The point defect Tb_Y in Y2MoO3(SeO3)3 (P-1, No. 2) (2i site, fractional coordinates 0.27, 0.36, 0.49, growth regime where this defect forms most readily) was studied in r2SCAN with HSE06 band edges (remark: Its formation energy is below zero at every Fermi level, so either the crystal takes up this defect in bulk, or a competing phase that would limit it isn't listed), where its E_f(q = 0, EF = E_VBM) equals -0.16 eV.
Dy on Sn's site in ZrSnF6 (P2/c) (in the growth that favours it most) was studied in r2SCAN+rVV10 with HSE06 band edges, where its formation energy for EF in the middle of the band gap equals 0.95 eV.